First-principles data

## natively oxidized Cu (modeled by Cu2O(100), 5.6 μ-OH/nm²) vs amorphous SiO2 (4.1 OH/nm²), initial uptake of bis(cyclopentadienyl)dihydridomolybdenum with no inhibitor, precursor at 10 Pa
transition-state theory on HSE06-D3(BJ)//r2SCAN+rVV10 (no better than guessing on published processes) results
remark: r2SCAN+rVV10 missed its lab check on sticking probabilities; first steps on ideal surfaces, not a film's selectivity; one patch of a glass that a learned potential made; the slab has a lower form; this approach missed its lab check on selectivity; uptake on SiO2 may be too high; uptake on oxidised Cu may be too low
lg of the uptake rate on surface-oxidised Cu relative to that on SiO2, at 350 °C: -6.4